{"compound": "GeBi2Se2Te2", "space_group": "R-3m", "method": "optB88-vdW", "formation enthalpy [eV per atom]": -0.1}